{"compound": "Pb3O5C", "space_group": "Pna21, no. 33", "method": "r2SCAN+rVV10", "magnetization M [μ_B/atom]": 0.00}
{"compound": "SnCaF6", "space_group": "R-3, no. 148", "method": "DFT (r2SCAN)", "magnetization M [μ_B/atom]": 0.00}
{"compound": "TeSe2", "space_group": "R-3m, no. 166", "method": "optB86b-vdW", "magnetization M [μ_B/atom]": 0.00}
{"compound": "K4Po3", "space_group": "P63mc", "method": "r2SCAN+rVV10", "magnetization M [μ_B/atom]": 0.00}